SevenNet-l3i5 (machine-learned potential) run on HfCuSn (P-6m2) finished: bulk modulus = 117 GPa
SevenNet-l3i5 (machine-learned potential) run on Sc2NbSi2 (P4/mbm) finished: bulk modulus = 125 GPa
GGA-PBEsol run on cubic AuPd6Pt (Fm-3m) finished: bulk modulus = 212 GPa
MACE-MPA-0 (machine-learned potential) run on YAgZnAl2 (I4mm) finished: bulk modulus = 85 GPa